Calculated properties

When Au4Se4Br3Cl [P1] is calculated with r2SCAN+D3(BJ), the mean electron mass is 0.30 m_e.
When Sc3RbK2Se6 [Cm] is calculated with DFT-PBEsol (remark: doubtful), the mean electron mass is 0.73 m_e.
When Cd5S3Te2 [I-4m2] is calculated with DFT-PBEsol, the mean electron mass is 0.07 m_e.
When TlNO3 [R3m] is calculated with vdW-DF-cx (remark: doubtful: it relaxed to a cell whose proportions differ from the given one's by over 8%), the mean electron mass is 1.55 m_e.
We ran DFT-r2SCAN on Au3AsS4 [Pmn2_1] (remark: doubtful: the gap is so narrow that the bands may be inverted) and found that its mean electron mass is 1.17 m_e.
When IrAgRb2Cl6 [P-3m1] is calculated with SCAN, the mean electron mass is 1.33 m_e.
When LiSbSe2 [R-3m] is calculated with GAM, the mean electron mass is 0.18 m_e.
We ran DFT (LDA) on BeMgSi2P4 [I-4] and found that its mean electron mass is 0.41 m_e.
We ran DFT-HSE06 on Na2AgAsS4 [I-4] (remark: doubtful) and found that its mean electron mass is 0.88 m_e.
We ran mBEEF on Zn4CdSe4Te [Imm2] and found that its mean electron mass is 0.12 m_e.
We ran WC on ZnBa2F6 [P-3m1] and found that its mean electron mass is 0.48 m_e.
We ran DFT-HSE06 on Ag3PS4 [I-42m] and found that its mean electron mass is 0.24 m_e.
We ran DFT-r2SCAN on HgLi2SiSe2Te2 [Fmm2] (remark: doubtful) and found that its mean electron mass is 0.20 m_e.
When La2Si2O7 [C2/m] is calculated with r2SCAN+D3(BJ)-ATM, the mean electron mass is 0.68 m_e.
When Na4BrCl3 [Amm2] is calculated with DFT-r2SCAN, the mean electron mass is 0.48 m_e.
When Bi2CaO6 [P-31m] is calculated with MGGAC, the mean electron mass is 0.39 m_e.
When GaAl6As7 [I-4m2] is calculated with r2SCAN+rVV10 (remark: doubtful), the mean electron mass is 0.33 m_e.
We ran optB88-vdW on BaGe2Br6 [C2/m] and found that its mean electron mass is 0.54 m_e.
When AgBa2Sb [R3m] is calculated with AK13, the mean electron mass is 0.80 m_e.
When ZnRbP [P6_3/mmc] is calculated with DFT-r2SCAN (remark: doubtful), the mean electron mass is 0.18 m_e.
When Cs2KMoBrF5 [I4mm] is calculated with HSEsol, the mean electron mass is 0.47 m_e.
When In2AlP2As [Cm] is calculated with DFT-r2SCAN, the mean electron mass is 0.10 m_e.
When InNaTe2 [P-4m2] is calculated with DFT-PBEsol, the mean electron mass is 0.13 m_e.
When InCdPSe [R3m] is calculated with DFT (LDA), the mean electron mass is 0.04 m_e.